Calculated properties

formula & case & theory & remark & result \\
\hline
amorphous SiO2 with 1.4 free OH per nm² & etch step (*O)2Si(OH)2 + H2O(g) → (*O)Si(OH)3 + *OH (H2O breaking the Si-O back bond, with a neighbouring group of the surface as the proton's relay; once the site has reacted with 1 H2O), at the Si that starts bonded to O at 1.61, O at 1.62, O at 1.63 and O at 1.63 Å, whose 1.63 Å bond breaks, 1.45 nm² cell & rev-vdW-DF2//r2SCAN+rVV10 & not checked against measurements; one patch of a glass that a learned potential made; one site of one small amorphous model; the surface is metastable, as it has a lower form & adsorption energy E_ads before reaction (negative = exothermic) -0.56 eV; ΔE_rxn from isolated reactants to product -0.17 eV; ΔE_rxn (separated reactants → product, best site found) -0.46 eV \\
hydroxyl-covered α-Al₂O₃(0001) surface bearing 15.3 bridging OH groups nm⁻² & reaction O-H* + Sb(NMe2)3 → O-Sb(NMe2)2* + HNMe2 (first ligand exchange), 1.37 nm² slab cell & RPBE//r2SCAN+rVV10 & not checked against measurements & E_ads before reaction (negative = bound) 0.51 eV; reaction energy from separated reactants to separated products 0.18 eV; E_rxn at the most stable site found (separated products vs. separated reactants) 0.02 eV; energy of reaction from isolated reactants to adsorbed products, before any product desorbs 1.27 eV \\
otherwise H-passivated Si(001)-2×1 surface with rebonded SB steps & reaction C2H4(g) → C2H4* (addition to dangling bonds; one C atom bonds to each site) at the two atoms of the upper terrace's last dimer (bare Si and bare Si), 4.73 nm² slab cell & HSE06-D3(BJ)//r2SCAN+rVV10 with a CCSD(T) cluster correction & not checked against measurements & E_ads before reaction (negative = bound) -0.26 eV; energy of reaction, from isolated reactants to product -2.18 eV \\
amorphous Si₃N₄ functionalized with NH₂ (4.3/nm²) and NH (4.3/nm²) & etch step (*N)SiF3 + HCl(g) → *NH + SiClF3(g) (HCl breaking the last Si-N back bond; once the site has reacted with 2 HF), Si site with initial Si-F bond lengths of 1.57, 1.58 and 1.59 Å and Si-N of 1.68 Å, cleavage of the 1.68 Å bond, 1.16 nm² surface cell & RPBE//r2SCAN+rVV10 & not checked against measurements; a proton is already shared or passed in the adsorbed state; one patch of a glass that a learned potential made; one site of one small amorphous model; the reference surface relaxed to a lower form; the surface is metastable, as it has a lower form & adsorption energy E_ads before reaction (negative = exothermic) -0.48 eV \\
hydroxylated monoclinic ZrO₂(001) with 7.5 bridging OH/nm² & reaction O-H* + Ta(NMe2)5 → O-Ta(NMe2)4* + HNMe2 (first ligand exchange), 1.07 nm² slab cell & RPBE//r2SCAN+rVV10 & not checked against measurements & E_ads before reaction (negative = bound) 0.98 eV; reaction energy from separated reactants to separated products 0.38 eV; E_rxn at the most stable site found (separated products vs. separated reactants) 1.30 eV; energy of reaction from isolated reactants to adsorbed products, before any product desorbs 0.83 eV; desorption energy of the gaseous product -0.44 eV \\
H-covered Ge(110) & reaction Si2Cl6(g) + H* → SiCl3* + SiHCl3(g) (exchange with a surface group; the two bonds swap partners) at a surface Ge atom, 1.36 nm² cell & HSE06-D3(BJ)//r2SCAN+rVV10 with a ωB97M-V cluster correction & not checked against measurements & E_ads before reaction (negative = bound) -0.48 eV; reaction energy from separated reactants to separated products -0.55 eV; energy of reaction from isolated reactants to adsorbed products, before any product desorbs -1.00 eV; desorption energy of the gaseous product 0.44 eV \\
H-covered 3C-SiC(001) 2×1 surface & reaction SiHCl(g) + H* → SiH2Cl* (insertion in a surface bond) at a surface Si atom, 1.52 nm² slab cell & HSE06-D3(BJ)//r2SCAN+rVV10 & not checked against measurements & E_ads before reaction (negative = bound) -0.95 eV; energy of reaction, from isolated reactants to product -2.35 eV \\
hydroxylated wurtzite ZnO(0001), OH_br density = 5.6 nm⁻² (br = bridging) & reaction O-SnI3* + H2O → O-SnI2(OH)* + HI (co-reactant's ligand exchange; following O-H* + SnI4 → O-SnI3* + HI; the grafted Sn is bonded to two O of the surface; one surface proton has also moved), 1.08 nm² slab cell & r2SCAN+rVV10 & not checked against measurements; the polar slab has an unscreened field & E_ads before reaction (negative = bound) -1.37 eV; E_rxn at the most stable site found (separated products vs. separated reactants) 0.96 eV \\
ZnF₂ (110) & ligand transfer F* + AlCl(CH3)2 → CH3* + AlFCl(CH3), which hands CH3 to a top Zn atom (originally bonded to 5 F; already with 1 CH3 in place of as many F), lateral cell area of 1.65 nm² & rev-vdW-DF2//r2SCAN+rVV10 & not checked against measurements & E_ads before reaction (negative = bound) -1.90 eV; energy of reaction from the isolated reactants to the adsorbed products, without desorption -1.18 eV \\
clean amorphous HfO₂ surface & ligand transfer O* + BF3 → O-BF2* + F*, which hands F to a top Hf atom (originally bonded to 5 O), lateral cell area of 1.19 nm² & r2SCAN+rVV10 & not checked against measurements; a ligand has nearly transferred in the adsorbed state; one patch of a glass that a learned potential made & E_ads before reaction (negative = bound) -2.42 eV \\
pristine Ir(111) surface & reaction RuCp2 → C10H9Ru* + H* (dissociative adsorption), 1.02 nm² slab cell & r2SCAN+rVV10 & not checked against measurements & E_ads before reaction (negative = bound) -0.96 eV; energy of reaction, from isolated reactants to product -1.51 eV; reaction energy ΔE, separated reactants → product, at the most favorable site found -1.64 eV \\
bare In0.5Ga0.5As(110) & etch step ClF3(g) → ClF (near the surface, with no covalent bond to it) + F (on 1 As) + F (on 1 In) (ClF3 breaking its Cl-F bond), 1.46 nm² cell & r2SCAN+rVV10 & not checked against measurements; the alloy is an ordered stand-in & adsorption energy E_ads before reaction (negative = exothermic) -0.17 eV \\